BiSn$_{2}$In$_{9}$ (P4/mmm, no. 123) by r²SCAN -> mean Bader basin volume (In) 26.3 Å³, mean Bader basin volume (Sn) 29.1 Å³, mean Bader basin volume (Bi) 32.3 Å³
Na$_{6}$IrO$_{8}$ (P$\bar{1}$, no. 2) by r²SCAN -> mean Bader basin volume (Na) 8.1 Å³, mean Bader basin volume (Ir) 10.3 Å³, mean Bader basin volume (O) 15.5 Å³
AuPdLaGe$_{2}$ (P4/nmm, no. 129) by r²SCAN -> mean Bader basin volume (La) 21.9 Å³, mean Bader basin volume (Pd) 20.4 Å³, mean Bader basin volume (Au) 22.6 Å³, mean Bader basin volume (Ge) 17.9 Å³
InCuCoSc (F$\bar{4}$3m, no. 216) by r²SCAN -> mean Bader basin volume (Sc) 10.8 Å³, mean Bader basin volume (Co) 16.8 Å³, mean Bader basin volume (Cu) 16.6 Å³, mean Bader basin volume (In) 19.7 Å³
Al$_{3}$MgCa$_{3}$Ge$_{2}$ (P$\bar{6}$2m, no. 189) by r²SCAN -> mean Bader basin volume (Ca) 14.4 Å³, mean Bader basin volume (Mg) 8.4 Å³, mean Bader basin volume (Al) 26.0 Å³, mean Bader basin volume (Ge) 34.5 Å³
C$_{8}$H$_{17}$BrN$_{2}$ (P2$_{1}$, no. 4) by r2SCAN+rVV10 -> mean Bader basin volume (C) 8.0 Å³, mean Bader basin volume (H) 6.1 Å³, mean Bader basin volume (N) 9.3 Å³, mean Bader basin volume (Br) 42.6 Å³
AlZrRh$_{2}$ (Fm$\bar{3}$m, no. 225) by r²SCAN -> mean Bader basin volume (Rh) 21.0 Å³, mean Bader basin volume (Zr) 12.1 Å³, mean Bader basin volume (Al) 8.2 Å³
Pt$_{6}$Ba$_{2}$GeSb (R$\bar{3}$m, no. 166) by r²SCAN -> mean Bader basin volume (Ba) 26.5 Å³, mean Bader basin volume (Pt) 24.2 Å³, mean Bader basin volume (Ge) 14.4 Å³, mean Bader basin volume (Sb) 18.8 Å³
Al$_{3}$W$_{4}$Ti$_{2}$C$_{3}$ (C2/c, no. 15) by r²SCAN -> mean Bader basin volume (Ti) 9.4 Å³, mean Bader basin volume (W) 17.7 Å³, mean Bader basin volume (Al) 13.3 Å³, mean Bader basin volume (C) 9.8 Å³
SnRh$_{2}$MgO$_{6}$ (R3, no. 146) by r²SCAN -> mean Bader basin volume (Mg) 4.7 Å³, mean Bader basin volume (Rh) 12.2 Å³, mean Bader basin volume (Sn) 10.1 Å³, mean Bader basin volume (O) 11.6 Å³
SrIn2Cl8 (P2/c) by r2SCAN+rVV10 -> mean Bader basin volume (Sr) 18.5 Å³, mean Bader basin volume (In) 16.6 Å³, mean Bader basin volume (Cl) 32.7 Å³
MnCr$_{2}$Ti (F$\bar{4}$3m, no. 216) by r²SCAN -> mean Bader basin volume (Ti) 10.2 Å³, mean Bader basin volume (Cr) 13.7 Å³, mean Bader basin volume (Mn) 15.5 Å³
Sn$_{5}$Pr$_{3}$ (Cmcm, no. 63) by r²SCAN -> mean Bader basin volume (Pr) 23.5 Å³, mean Bader basin volume (Sn) 31.4 Å³
Rh$_{6}$CoFe (P4/mmm, no. 123) by r²SCAN -> mean Bader basin volume (Fe) 9.9 Å³, mean Bader basin volume (Co) 10.1 Å³, mean Bader basin volume (Rh) 14.5 Å³
Sn$_{2}$Pd$_{3}$La$_{2}$ (C2/m, no. 12) by r²SCAN -> mean Bader basin volume (La) 23.0 Å³, mean Bader basin volume (Pd) 22.2 Å³, mean Bader basin volume (Sn) 24.9 Å³
Na3NdEr2S6 (C2/m) by r²SCAN -> mean Bader basin volume (Na) 9.4 Å³, mean Bader basin volume (Nd) 18.6 Å³, mean Bader basin volume (Er) 14.8 Å³, mean Bader basin volume (S) 33.1 Å³
SnAgPu (P6$_{3}$/mmc, no. 194) by r²SCAN -> mean Bader basin volume (Pu) 22.6 Å³, mean Bader basin volume (Ag) 21.8 Å³, mean Bader basin volume (Sn) 26.5 Å³
UCrAgS$_{4}$ (Imma, no. 74) by r²SCAN -> mean Bader basin volume (Ag) 22.1 Å³, mean Bader basin volume (Cr) 10.1 Å³, mean Bader basin volume (U) 19.4 Å³, mean Bader basin volume (S) 25.3 Å³
Al$_{9}$Mg$_{2}$Ca$_{3}$ (Immm, no. 71) by r²SCAN -> mean Bader basin volume (Ca) 14.7 Å³, mean Bader basin volume (Mg) 7.2 Å³, mean Bader basin volume (Al) 26.6 Å³
Hf6RuRh5 (Cmmm) by r²SCAN -> mean Bader basin volume (Hf) 13.2 Å³, mean Bader basin volume (Ru) 21.3 Å³, mean Bader basin volume (Rh) 21.0 Å³
ErYO$_{4}$H$_{2}$ (Pm, no. 6) by r²SCAN -> mean Bader basin volume (Er) 12.7 Å³, mean Bader basin volume (Y) 12.4 Å³, mean Bader basin volume (O) 14.1 Å³, mean Bader basin volume (H) 2.5 Å³
Pt$_{2}$SrSb$_{2}$ (P4/nmm, no. 129) by r²SCAN -> mean Bader basin volume (Sr) 19.2 Å³, mean Bader basin volume (Pt) 25.7 Å³, mean Bader basin volume (Sb) 23.2 Å³
Ca3AgGa3Ge2 (P-62m) by r²SCAN -> mean Bader basin volume (Ca) 13.9 Å³, mean Bader basin volume (Ag) 24.2 Å³, mean Bader basin volume (Ga) 21.4 Å³, mean Bader basin volume (Ge) 29.4 Å³
C$_{10}$H$_{8}$Cl$_{2}$O$_{4}$ (P$\bar{1}$, no. 2) by r2SCAN+rVV10 -> mean Bader basin volume (C) 8.6 Å³, mean Bader basin volume (H) 6.1 Å³, mean Bader basin volume (O) 15.7 Å³, mean Bader basin volume (Cl) 28.2 Å³
Sc$_{2}$Rb$_{3}$Br$_{9}$ (P6$_{3}$/mmc, no. 194) by r2SCAN+rVV10 -> mean Bader basin volume (Rb) 29.9 Å³, mean Bader basin volume (Sc) 10.2 Å³, mean Bader basin volume (Br) 38.4 Å³
Eu$_{2}$C$_{3}$O$_{9}$ (C2, no. 5) by r²SCAN -> mean Bader basin volume (Eu) 15.2 Å³, mean Bader basin volume (C) 3.3 Å³, mean Bader basin volume (O) 15.4 Å³
RbAg3Br6 (P1) by r2SCAN+rVV10 -> mean Bader basin volume (Rb) 28.3 Å³, mean Bader basin volume (Ag) 19.8 Å³, mean Bader basin volume (Br) 34.2 Å³
AgDySi (P$\bar{6}$2m, no. 189) by r²SCAN -> mean Bader basin volume (Dy) 16.8 Å³, mean Bader basin volume (Ag) 20.4 Å³, mean Bader basin volume (Si) 22.2 Å³
LuNiBC (P4/nmm) by r²SCAN -> mean Bader basin volume (Lu) 12.4 Å³, mean Bader basin volume (Ni) 11.6 Å³, mean Bader basin volume (B) 6.3 Å³, mean Bader basin volume (C) 15.1 Å³
Ir$_{2}$RbF$_{11}$ (Ibam, no. 72) by r²SCAN -> mean Bader basin volume (Rb) 26.6 Å³, mean Bader basin volume (Ir) 11.0 Å³, mean Bader basin volume (F) 15.6 Å³
GaMo4S8 (F-43m) by r²SCAN -> mean Bader basin volume (Ga) 12.6 Å³, mean Bader basin volume (Mo) 12.8 Å³, mean Bader basin volume (S) 21.3 Å³
Zn$_{3}$NiY$_{4}$ (P4/mmm, no. 123) by r²SCAN -> mean Bader basin volume (Y) 17.1 Å³, mean Bader basin volume (Ni) 25.0 Å³, mean Bader basin volume (Zn) 26.7 Å³